Simulation summary

Compound & Symmetry & Case & Method & Sb acceptor transition level relative to the VBM [eV] & Deepest defect energy level (above the VBM or below the CBM, whichever is closer) [eV] \\
\hline
Zn$_{2}$BeSe$_{3}$ & Cmc2$_{1}$ & Se-site Sb (Sb$_\text{Se}$) & r2SCAN, against HSE06's band edges & 1.33 & 1.33 \\